Computed values

Ca4 Hf3 Ni1 O12 in P-1 was studied in r2SCAN+U, where its theoretical density equals 6.53 g/cm³ and its signed distance to the hull of all other phases (positive above) equals 50 meV atom⁻¹.
Fe2P2O7 in P-1 was studied in r2SCAN+U, where its ΔEf equals -2.23 eV atom⁻¹.
Within r2SCAN+rVV10, Ba3 Rb1 Si4 in Pmmn is found to have a volume per atom of 31.8 A^3/atom.
Hf2Ta4C5 in R-3m was studied in r2SCAN, where its volume per atom equals 12.3 A^3/atom.
Within r2SCAN, B16 Re1 Zr7 in P6/mmm is found to have a calculated E_gap of 0.00 eV.
As2 Na8 S1 in C2/m was studied in r2SCAN+rVV10, where its ΔEf equals -0.71 eV atom⁻¹.
Within HSE06, Si2Se3S in I212121 is found to have a calculated Eg (direct) of 2.68 eV.
C2 Hf3 Hg2 in R-3m was studied in SCAN, where its volume per atom equals 16.3 A^3/atom.
Ba2 Na1 O12 Ti4 Y1 in P2/c was studied in HSE06, where its volume per atom equals 15.6 A^3/atom.
In the lab, SnO (P4/nmm) shows a band gap of 0.7 eV (indirect, approximate). Within HSE06, romarchite (tin monoxide) is found to have a calculated E_gap of 0.61 eV.
N5 Zr8 in P-4m2 was studied in r2SCAN, where its net magnetization equals 0.00 μ_B/atom.
Ca4 O5 Zn1 in I4/m was studied in NEVPT2, where its position of the ³T_2(³F) band of Ni²⁺ equals 0.83 eV, its Ni²⁺ ³A_2 → ³T_1(F) transition energy equals 1.48 eV and its Ni²⁺ ³A_2 → ³T_1(P) transition energy equals 3.11 eV.
Rb2Y6ThHf3O18 in P21/m was studied in r2SCAN+rVV10, where its calculated Eg (direct) equals 4.13 eV.
Within r2SCAN+rVV10, In4 Nb3 O6 in P21/m is found to have an elongation of the Wulff shape of 1.02, a flatness of the equilibrium crystal shape of 1.8, a fraction of the Wulff shape covered by the predominant {hkl} family of 45 %, an area-averaged γ of the equilibrium crystal shape (ECS) of 0.73 J/m2, a 5 nm particle formation energy of -1.718 eV atom⁻¹ and a Wulff shape sphericity Ψ of 0.82.
Al1 F1 Hf1 O3 in Pc was studied in r2SCAN, where its volume per atom equals 10.8 A^3/atom.
In3GaO6 in Pna21 was studied in r2SCAN, where its theoretical density equals 6.66 g/cm³, its signed distance to the hull of all other phases (positive above) equals 41 meV atom⁻¹ and its E_coh equals 4.58 eV atom⁻¹.
Within r2SCAN+rVV10, BiInO3 in R-3 is found to have a net magnetization of 0.00 μ_B/atom.
C32 Ti31 Tm1 in C2/m (compare: mixture) was studied in RPBE against the same mixture relaxed again, where its energy above the competing-phase mixture (RPBE) equals 25 meV atom⁻¹.
Within r2SCAN, La2ThScNi4 in Pm is found to have a volume per atom of 20.6 A^3/atom.
Within r2SCAN+rVV10, the Ge1 Na4 P4 Sn3 (10-10) surface in P3m1 (remark: may be polar) is found to have a surface formation energy of 0.74 J/m2.
The (114) surface of TaCo4Al3 in I4/mmm was studied in r2SCAN, where its surface formation energy equals 2.45 J/m2.
Al1 Co3 Ta2 in P63/mmc was studied in r2SCAN, where its theoretical density equals 11.86 g/cm³, its signed distance to the hull of all other phases (positive above) equals 156 meV atom⁻¹, its E_coh equals 5.86 eV atom⁻¹ and its density of states at the Fermi level equals 0.74 per eV per atom.
C9 La1 in P-62m was studied in r2SCAN+rVV10, where its bulk modulus K equals 142 GPa.
Within r2SCAN, the cubic hafnium(IV) nitride (321) surface is found to have a surface formation energy of 2.10 J/m2.